DFT results

ε-Bi2O3(001) (space group Pccn), 5.6 Å film
functional: HSE06@PBE
electron affinity: 4.69 eV

Mg2ZnSSe2 (space group I-4m2), As dopant on a Zn site, 20% As
functional: DFT (PBE)
net spin moment of the cell: 1 μB
largest spin moment on one atom: 0.309 μB

RuNiAl4 (space group R-3m), Pd dopant on a Ru site, 1 in 4
functional: SevenNet-0 (machine-learned potential)
substitution energy: -1.18 eV

PbCdS2(11-20) (space group R-3m), 8.0 Å film
functional: PBE+D3
surface energy: 0.58 J/m²

ScGaN2 (space group P3m1), (11-20) surface, 8.4 Å film
functional: HSE06 hybrid DFT
calculated band gap: 2.91 eV

HfTiC2 (space group P4/mmm), (110) surface, 6.7 Å film
functional: r2SCAN meta-GGA
remark: doubtful: it includes the strain energy of another functional's geometry
surface energy: 1.77 J/m²

anatase TiO2(100), 5.7 Å film
functional: DFT (PBEsol)
surface energy: 0.79 J/m²
experiment: TiO2 (anatase, I41/amd): mean surface energy = 0.74 J/m² (anhydrous surface)

CuPt-ordered Ga0.5Al0.5As, Si dopant on an As site (next to 1 Al and 3 Ga), 1 in 14
functional: DFT (PBE)
calculated widest gap near the Fermi level: 0.793 eV
calculated gap between filled and empty levels: 0.000 eV